Task: estimate the r2SCAN ΔSCF on r2SCAN+rVV10 geometries result for a surface N atom (bonded to 2 H and Si, and to Hf of the adsorbate; 0.1 Å above the adsorbate-free surface's top heavy atom) beside the adsorbed product of the step N-Hf(NEtMe)3* + NH3 → N-Hf(NH2)(NEtMe)2* + HNEtMe (earlier: Hf(NEtMe)4 binds at N-H and loses NEtMe as HNEtMe) on β-Si$_3$N$_4$(0001) (6.0 NH$_2$/nm², 6.0 NH/nm²) (coverage 0.67 per nm²) (remark: its lab check passed, but had no case like this; the product may have lower forms).
Answer: N 1s XPS binding energy referred to the vacuum level of the surface before adsorption and calibrated to a single measured peak 402.62 eV, N 1s core-level shift with respect to the substrate line 2.20 eV, N 1s initial-state shift vs. the substrate line 1.46 eV and relaxation contribution to the N 1s chemical shift with respect to the substrate peak 0.74 eV